First-principles data

r²SCAN+rVV10 run on monoclinic HfO2, space group P21/c, +2% biaxial strain relative to the polar phase's (111) plane, lowest-energy orientation for this phase finished: effective coordination number of hafnium = 6.7, average first-shell bond length of Hf = 2.124 angstrom, effective coordination number of oxygen = 3.4, average first-shell bond length of O = 2.122 angstrom
transition-state theory on rev-vdW-DF2//r²SCAN+rVV10 run on bare (111) face of copper, reaction Hf(OtBu)4 → C16H35HfO4* + H* (by C-H scission; Hf(OtBu)4 = tetrakis(tert-butoxo)hafnium) at a full inhibitor layer of acetylacetone (enol) (bound by Hacac → C5H7O2* + ½ H2; 2.7 per nm²), at a gas pressure of 10 Pa, in a 1.48 nm² simulation cell (remark: not checked against measurements; assumes that the H is carried off; the inhibitors move aside, over an unknown barrier; with estimated vibrations) finished: log10 of the site-normalized net reaction rate in s⁻¹ at 150 °C, with competing channels neglected = -16.0, log10 of the site-normalized net reaction rate in s⁻¹ at 250 °C, with competing channels neglected = -14.0, log10 of the site-normalized net reaction rate in s⁻¹ at 350 °C, with competing channels neglected = -12.6
GGA-PBEsol run on AlSb (space group F-43m), P on Al's site, neutral (remark: its small supercell probably lowers the symmetry; from a small supercell, whose images affect the defect strongly) finished: d(P–Sb) for the 3 closest Sb atoms = 2.70 angstrom, P–Sb bond-stretching stiffness for each of the 3 Sb atoms closest to P = 3.2 eV/Å², d(P–Sb) for the 4th nearest Sb atom = 2.71 angstrom, spring constant along the line from phosphorus to the 4th closest antimony atom = 3.0 eV/Å²
HSE06 on r²SCAN geometries run on InGaZnO4 in the amorphous phase, O atom (bonded to 3 In and 1 Zn; 3.04 Å from the defect) at an O vacancy holding one H (charge +1; as H on metal; the missing O was bonded to 1 In, 1 Ga and 1 Zn; nearest metals Ga at 1.8 Å, Zn at 2.1 Å, In at 2.4 Å, Zn at 3.0 Å and Ga at 3.5 Å) (remark: such values missed their lab check; a learned potential made the glass; includes a lasting rearrangement of the glass) finished: ¹⁷O quadrupolar coupling constant C_Q = -3.53 MHz
r²SCAN-D4//ωB97X-D3(BJ) run on the gas-phase dissociative ionization e⁻ + OsO3 → OsO2 + O⁺ + 2 e⁻ (remark: not checked against measurements) finished: reaction threshold energy from thermochemistry at 0 K = 20.07 eV
RPBE//rev-vdW-DF2 run on reaction Sc(CH3CH(CH2)CH3)Cl2* → Sc(CH3C(CH2)CH3)Cl2* + H* on Al/Sc-terminated Al3Sc(111) (remark: this method puts whole depositions too far uphill) finished: reaction energy relative to isolated adsorbed species, without coadsorbate interactions = -0.10 eV
r²SCAN run on InP (space group F-43m) doped with 6.1×10²⁰ cm⁻³ S occupying 3.12% of the P sublattice, periodically arranged neutral impurities, cell dimensions from r2SCAN+rVV10 for the undoped crystal, no spin-orbit interaction (remark: not checked against measurements) finished: Fermi level relative to the conduction band minimum in the rigid-band model of the undoped host with the same number of electrons = 0.920 eV, Fermi-level density of states N(EF) for the same number of electrons in rigid host bands = 3.7e+21 per eV per cm³
PBEsol + transition-state theory with r²SCAN vibrations run on scandium monosilicide (space group Cmcm, no. 63), silicon vacancy defect (remark: the same calculation in r2SCAN missed its lab check on diffusion in compounds; a lower path may exist) finished: lg D of the migrating defect in the [100] direction (a axis), D in cm² s⁻¹, 300 °C = -35.1
r²SCAN run on amorphous In-Ga-Zn oxide (In:Ga:Zn = 5:1:3), O atom (bonded to 4 In; 2.87 Å from the defect) at an O vacancy holding two H (charge +2; as one H on metal and a hydroxyl; the missing O was bonded to 3 In and 1 Ga; nearest metals Ga at 1.8 Å, In at 2.3 Å, In at 2.3 Å, In at 2.3 Å and In at 3.5 Å) (remark: not checked against measurements; a learned potential made the glass; without the cell's charged background, about 0.2 eV higher per unit of positive charge; with the core hole its sign may differ) finished: ΔEB(O 1s, initial state) with respect to the pristine-film O average = 0.38 eV, initial-state oxygen 1s core-electron binding energy minus that of the same atom without the defect = 0.14 eV
GGA-PBEsol run on aluminium (space group Fm-3m, no. 225), random distribution of interstitial nitrogen, 12.0 for every 100 atomic sites of the perfect crystal finished: typical N–N nearest-neighbor distance = 3.13 angstrom, typical nearest-neighbor distance from N to Al = 1.87 angstrom, typical Al–Al nearest-neighbor distance = 2.79 angstrom
ωB97M-V//ωB97X-D3(BJ) run on gas-phase dissociation Sb(OMe) → Sb + OCH3 (remark: not checked against measurements) finished: bond dissociation energy at 0 K = 2.46 eV
HSE06-D3(BJ)//r²SCAN+rVV10 run on amorphous TiO2 with 4.1 OH per nm², reaction OH* + AcOH → OAc* + H2O (AcOH = acetic acid), 1.46 nm² cell (remark: r2SCAN+rVV10 missed its lab check on barriers; one patch of a glass that a learned potential made) finished: activation barrier from the adsorbed state = 0.27 eV, ΔETS (vs. separated reactants) = -1.05 eV
harmonic transition-state theory on rev-vdW-DF2 run on reaction Rh(acac)(cod)* → Rh(cyclo[CH2CH2CHCHCH2CHCHCH])(acac)* + H* on Rh(111) precovered with 2.5 CH3 per nm², 1.57 nm² cell, acac: acetylacetonate, cod: 1,5-cyclooctadiene (remark: this method missed its lab check on clean surfaces' barriers; the layer rearranges into a higher form than its reference, and a lower one may exist; the search may have missed a lower arrangement of the layer; may be too fast, as any rise to the separated fragments isn't counted) finished: log10 of the forward rate constant in s⁻¹ at 200 °C = 5.0, log10 of the forward rate constant in s⁻¹ at 300 °C = 6.4, log10 of the forward rate constant in s⁻¹ at 400 °C = 7.4
transition-state theory on optB88-vdW//r²SCAN+rVV10 run on bare (0001) face of ruthenium, reaction Ru(tmm)(CO)3 → Ru(tmm)(CO)2* + CO* (Ru(tmm)(CO)3 = tricarbonyl(trimethylenemethane)ruthenium) at a full inhibitor layer of 1,3-dimethylimidazol-2-ylidene (bound by IMe → C5H7N2* + ½ H2; 3.8 per nm²), at a gas pressure of 10 Pa, in a 1.57 nm² simulation cell (remark: not checked against measurements; from a constrained structure, not a true saddle; the final products' energy is unknown; with estimated vibrations) finished: log10 of the site-normalized net reaction rate in s⁻¹ at 150 °C, with competing channels neglected = -46.0, log10 of the site-normalized net reaction rate in s⁻¹ at 250 °C, with competing channels neglected = -37.4, log10 of the site-normalized net reaction rate in s⁻¹ at 350 °C, with competing channels neglected = -31.6
optB88-vdW//rev-vdW-DF2 run on bond cleavage in CH3C(CH)CH* yielding CH3C(C)CH* + H* on ε-TaN(10-11) terminated by N atoms (remark: not checked against measurements) finished: reaction energy relative to isolated adsorbed species, without coadsorbate interactions = -0.10 eV
harmonic transition-state theory on r²SCAN+rVV10//rev-vdW-DF2 run on dissociation of adsorbed CH2N into adsorbed HCN and adsorbed H on the Si-terminated (021) surface of C49-TiSi2 (indexed with a < c < b) (remark: the same calculation in rev-vdW-DF2 missed its lab check on barriers) finished: log10 of the forward rate constant in s⁻¹ at 200 °C = 4.7, log10 of the forward rate constant in s⁻¹ at 300 °C = 6.2, log10 of the forward rate constant in s⁻¹ at 400 °C = 7.2, lg(k_rev/s⁻¹) at 300 °C, site-normalised, unit coverages = 6.8
r²SCAN+rVV10 run on Ta2O5 glass, reaction Ta-O + H2 → Ta-H + H-O of one molecule with one Ta-O bond, before the molecule arrives at one representative 2.05 Å Ta–O bond, attacked Ta coordinated by 6 O, leaving O by 3 Ta at 108° and 124° to that bond (remark: a learned potential made the glass) finished: net charge on the attacked Ta by Bader partitioning = 2.92 e, atoms-in-molecules (AIM) net charge of the leaving oxygen = -1.26 e
ωB97M-V//ωB97X-D3(BJ) run on gaseous InMe2(NCO), name: (isocyanato)dimethylindium finished: N 2p weight in the hole orbital created by vertical ionization = 36 %, C 2p weight in the hole orbital created by vertical ionization = 35 %, O 2p weight in the hole orbital created by vertical ionization = 20 %, root-mean-square radius of the orbital emptied on vertical ionisation = 2.3 angstrom
r²SCAN on HSE06 geometries run on 4H-carborundum, oxygen interstitial, 4H polytype, charge -1, spin 1/2, about Cs symmetry, nucleus: C with 4 Si at 1.88 to 1.89 Å, 4.47 Å from the atom with the most spin, mean of 2 alike (remark: this charge is never the stable one; probably depends on the cell's size; in a test radical the isotropic part was over 25% off the all-electron value) finished: carbon-13 contact hyperfine coupling = 24.5 MHz, dipolar ¹³C hyperfine coupling constant T (A∥ = a_iso + 2T) = 1.10 MHz
HSE run on alpha-quartz silicon dioxide (space group P3221, no. 154), chromium atom occupying a silicon lattice site, charge -1, spin 3/2, about C2 symmetry, nucleus: Cr with 4 O at 1.83 to 1.85 Å, part of the defect and with the most spin (remark: transition-metal guests' couplings missed their lab check; the orbital term is left out, and may be large) finished: ⁵³Cr isotropic hyperfine parameter a = 27.6 MHz, anisotropic hyperfine constant b of ⁵³Cr (A∥ = a + 2b) = 4.40 MHz
rev-vdW-DF2 on r²SCAN+rVV10 geometries run on Pb adatom on free-standing 1H-MoS2 monolayer with a Mo monovacancy (remark: not checked against measurements; assumes that the spin changes freely; leaving the opening costs more) finished: energy barrier for passing through the monolayer from the landing site = 1.23 eV
HSE run on a-Al2O3/a-In3GaZn2O8 interface with a nearby oxygen vacancy, a-In3GaZn2O8 side, 1.1 Å from interface 1, local coordination 1 Ga + 1 In + 1 Zn (remark: one site in one model; one charge is only metastable; the glass itself may hold the carrier; includes a wider rearrangement of the stack; not converged with the cell's size; a lower structure may be missing; this method missed its lab check; includes rebonding) finished: ΔQ (+2/0) = 28.0 amu^½ Å
PBE0-D3(BJ) run on gas-phase reaction [SnF4]2 → 2 SnF4 finished: heat of dissociation at 298 K = 64.3 kJ/mol, reaction entropy at 298 K and 1 bar = 153 J/(mol K)
GGA-PBEsol run on Cu6/Si0.5Ge0.5(100)-(2×1):H (one H per surface dimer atom), most favorable adsorption geometry found, cluster unreacted with the surface (remark: the same calculation in r2SCAN+rVV10 missed its lab check; an atom lies within the surface; includes the cost of raising sunken adatoms to the surface; a larger cell may hold a lower, longer shape; rests on an intact structure that is metastable against reacting with the surface) finished: Eb/n relative to isolated adatoms (positive = attractive) = 0.55 eV, energy required to detach a single atom from the cluster onto the bare surface as an isolated adatom = 0.57 eV
r²SCAN run on Σ3 (771)/(113)[1-10] asymmetric tilt grain boundary in fcc Ag finished: shortest silver-silver distance = 2.79 angstrom
r²SCAN+rVV10 run on hydrogenated amorphous silicon carbonitride (SiCN:H) with 39% H (modelled as Si36N22C28H54), reaction Si-N + H2 → Si-H + H-N of one molecule with one Si-N bond, at one 1.77 Å bond picked for a low product, with the attacked Si bonded to 1 H, 1 N and 2 C, and the leaving N to 1 H and 2 Si at angles of 114° and 121° to the bond (remark: the glass is a bond-switching model) finished: zero-point energy correction to the pre-reaction complex energy (relative to the free gas and the empty glass) = 0.03 eV, ZPE(TS) − ZPE(free gas) − ZPE(empty glass) = 0.12 eV, ZPE correction to the reaction energy (from the gas-phase molecule and pristine glass) = 0.26 eV
scalar-relativistic LDA run on pair of neutral Cu and Cd atoms in vacuum, lowest electronic state found, head-on collision, vs. center-of-mass energy (remark: not checked against measurements) finished: minimum internuclear distance at a collision energy of 1 eV = 1.900 angstrom, minimum internuclear distance at a collision energy of 3 eV = 1.778 angstrom, minimum internuclear distance at a collision energy of 10 eV = 1.576 angstrom, minimum internuclear distance at a collision energy of 30 eV = 1.353 angstrom, minimum internuclear distance at a collision energy of 100 eV = 1.094 angstrom, minimum internuclear distance at a collision energy of 300 eV = 0.851 angstrom
dielectric-dependent range-separated hybrid r²SCAN run on tin adatom on a free-standing trigonal-prismatic (2H) MoS2 monolayer (remark: such values missed their lab check) finished: double donor level (2+/1+) above Ev = 0.41 eV, double donor level (2+/1+) below Ec = 2.34 eV, (+2/+1) transition level referenced to vacuum = -6.24 eV, donor level (1+/0) above Ev = 1.51 eV, donor level (1+/0) below Ec = 1.25 eV, (+1/0) transition level referenced to vacuum = -5.15 eV
r²SCAN run on ZrO2:(Al,F) in the polar Pca2₁ phase, 6.25% cation-site Al and 3.12% anion-site F, all stresses relaxed to zero, one SQS model Zr30Al2O62F2, homogeneous (not domain-wall) switching with polar and spacer layers swapped (remark: not checked against measurements) finished: ferroelectric switching barrier = 37.4 meV per formula unit, energy of the switched state referenced to the as-built state, dopants staying on the same sites = 29.2 meV per formula unit, ½ΔP on switching, c-axis component = 40.4 μC/cm2
transition-state theory on r²SCAN+rVV10 run on O-terminated TiN(111) with 1 ML O on the sites of the next N layer and H on 1/3 of the O atoms, bis(ethylcyclopentadienyl)ruthenium adsorbed on a full inhibitor layer of trimethoxy(propyl)silane (bound by Si(nPr)(OMe)3 + H* → SiC5H13O2* + CH4O; 1.8 per nm²), less one molecule per cell,, lateral cell area: 1.62 nm² (remark: not checked against measurements; with estimated vibrations) finished: log10 of the pre-exponential factor for molecular desorption in s⁻¹ at 250 °C = 18.2
HSE06 ΔSCF on r²SCAN+rVV10 geometries run on bare (0001) face of beta-Si3N4, O atom (in O2; bonded to O, and to Si of the surface) of reacted O3 (split into O (on Si) and O2 (on N and Si)), adsorbed at an areal density of 0.67/nm² (remark: its lab check passed, but had no case like this; the surface is metastable, as it has a lower form; other products may be lower; less sure, as electrons probably drifted into a level that the hole pulls down) finished: O 1s XPS peak position on a binding-energy scale zeroed at the adsorbate-free surface's vacuum level and calibrated with one measured line = 536.55 eV
rev-vdW-DF2 run on adsorbed AlFI2 on the Al-terminated γ-TiAl(110) surface (remark: this method missed its lab check; some starts fell apart, so it may be short-lived) finished: binding energy to the surface (negative if bound) = -2.35 eV, formation energy (reference phases: Al(s), HF(g), HI(g), H2(g)) = -5.39 eV